DFT results

PBE+D3(BJ) predicts that PdTa2S4Se2 (space group C2/m) has a calculated VBM–CBM gap of 0.0 eV.

r²SCAN predicts that a neutral vacant O site (next to 6 Mg) in Mg<sub>3</sub>CuO<sub>4</sub> (space group No. 221) (32-site supercell) has an average outward breathing displacement of the defect's nearest neighbours of 0.065 Å and a maximum host-atom displacement Δr<sub>max</sub> of 0.065 Å.

PBE+U predicts that a (001)-oriented manganese tungstate surface (space group #13) (film 7.5 angstroms in thickness) (remark: doubtful: it includes the strain energy of another functional's geometry) has a specific surface energy of 0.9 J m-2.

PBEsol gives Sb substituting for Se in wurtzite ZnSe (space group P63mc) (under +2% of biaxial strain in the (0001) plane, 1 in 18) (remark: doubtful) a total spin magnetic moment of the cell of 0.245 Bohr magnetons and a highest spin magnetic moment among all atomic sites of 0.047 Bohr magnetons.

r²SCAN+rVV10 gives ordered Hf<sub>0.75</sub>Zr<sub>0.25</sub>N (space group No. 44) an electronic DOS in a window of about ±0.4 eV centered on the Fermi energy of 0.225 states/eV per atom.

PBEsol predicts that ordered Si<sub>0.5</sub>Ge<sub>0.5</sub>O<sub>2</sub> (space group No. 1) (remark: doubtful) has an average nearest-neighbor distance ⟨d<sub>NN</sub>⟩ of 1.655 Å, a c-axis length of 7.280 Å and a Ge–neighbour distance averaged over the 4 closest atoms of 1.747 Å.

PBE+D3(BJ) predicts that Cl substituting for S (site 1 of 6) in Mo3ReS6Se2 (space group Cm) (8.33% Cl) has an electronic DOS in a window of about ±0.4 eV centered on the Fermi energy of 0.178 states/eV per atom.

r²SCAN+rVV10 predicts that an isolated sheet of Nb<sub>2</sub>S<sub>5</sub> (space group No. 59) (2 monolayers) has a calculated lowest direct bandgap of 1.074 eV.